[r2SCAN+D3(BJ)] NbMo3Se8 in P-6m2, neutral Se vacancy (site 4 of 4), 36-atom cell: electronic DOS in a window of about ±0.4 eV centered on the Fermi energy = 0.265 states/eV per atom
[DFT-HSE06] NaGeP in P63mc, neutral H interstitial, 24-atom cell: calculated max. energy gap near EF = 1.179 eV, calculated energy separation between the highest filled and lowest empty states = 0.000 eV
[DFT-HSE06] sodium nickelate(100) slab in Pmmn, No. 59, film 7.0 angstroms in thickness: maximum site-projected spin moment = 1.592 μB
[SevenNet-0 (machine-learned potential)] CuMn5S8 in I-4m2, No. 119, aluminum atom occupying a manganese lattice site (4-fold site), 1 of 10 replaced: substitution energy E_sub = -1.07 eV
[DFT-r2SCAN] HfTa3WC5(110) slab in I4mm, No. 107, film 4.5 angstroms in thickness (remark: doubtful): electronic DOS in a window of about ±0.2 eV centered on the Fermi energy = 0.421 states/eV per atom
[rigid-ion Morse (force field)] Mg2GeSi2O8 in C2/m, No. 12: θD^el = 712.2 K
[DFT (LDA)] RbAuSe(100) slab in Cmcm, No. 63, film 6.8 angstroms in thickness: calculated minimum direct band gap = 1.529 eV
[MACE-MPA-0 (machine-learned potential)] Sc4CuAg3O8 in R-3m, No. 166: Hill shear modulus = 34.54 GPa, VRH-averaged elastic modulus E = 94.48 GPa, C11 = 187.9 GPa, C12 = 66.43 GPa, C13 = 72.70 GPa, C33 = 293.5 GPa
[MACE-MPA-0 (machine-learned potential)] ScTi3In3 in P63/m: lowest zone-centre optic mode frequency (negative when imaginary) = 72.06 1/cm
[DFT-HSE06] double perovskite La2FeCoO6(11-20) slab in R-3, No. 148, film 5.4 angstroms in thickness: average nearest-neighbour interatomic distance = 1.965 Å, slab thickness between the outermost nuclei = 4.780 Å, shortest nearest-neighbor distance = 1.827 Å
[DFT-PBEsol] Sr3Zn8Ga3 in C2/m, No. 12, neutral zinc vacancy (6-fold site), pure-element reservoirs, 28-atom supercell: E_form = 0.67 eV
[BEEF-vdW] ordered Cd0.75Hg0.25S0.5Te0.5 in P3m1, No. 156: calculated energy gap = 0.00 eV
[r2SCAN+SOC] Y3Ni8Ga in Cm, neutral Y vacancy (next to 3 Ga, 12 Ni and 1 Y), 36-atom cell: electronic DOS in a window of about ±0.4 eV centered on the Fermi energy = 0.775 states/eV per atom
[DFT-r2SCAN] WCr2PtN in P4/mmm, neutral W vacancy, 40-atom cell: electronic DOS in a window of about ±0.4 eV centered on the Fermi energy = 0.616 states/eV per atom, M_tot per cell = 0.006 μB, maximum site-projected spin moment = 2.467 μB
[DFT-HSE06] CsScS2 in P63/mmc, No. 194: length of lattice vector a = 3.878 Å, lattice constant c = 15.84 Å, mass density = 3.895 g/cc, average nearest-neighbour interatomic distance = 2.825 Å, shortest nearest-neighbor distance = 2.627 Å
[DFT-HSE06] Sc3Mn2PdGe3(010) slab in Amm2, No. 38, film 11.3 angstroms in thickness (remark: not the ground state): total magnetic moment per atom = 0.94 Bohr magnetons per atom
[HSEsol] Cu2SnCl6 in R-3, sheet, 2 layers: calculated minimum direct band gap = 2.344 eV
[SevenNet-0 (machine-learned potential)] Pt8Au in I4/mmm, No. 139, palladium atom occupying a platinum lattice site (next to 1 Au and 11 Pt), 1 of 24 replaced: substitution energy E_sub = -0.16 eV
[DFT-PBEsol] Ba3SrPd2Au in R3m, No. 160: average volume per atom = 31.8 Å^3/atom
[DFT-PBEsol] MoPt(110) slab in Pmma, No. 51, film 5.8 angstroms in thickness: average nearest-neighbour interatomic distance = 2.620 Å, slab thickness between the outermost nuclei = 4.465 Å, shortest nearest-neighbor distance = 2.586 Å
[DFT-r2SCAN] Ga4NAs2Sb(100) slab in I-42m, No. 121, film 11.0 angstroms in thickness: surface energy = 1.04 J m⁻²
[DFT-r2SCAN] Sr6Cu5AgZn6 in P-6, No. 174: average volume per atom = 22.7 Å^3/atom
[DFT (LDA)] Pt7Cu2 in P-31m, No. 162: electronic DOS in a window of about ±0.4 eV centered on the Fermi energy = 1.119 states/eV per atom
[DFT-PBEsol] Nb2VC2 in C2/m: θD^el = 635.5 K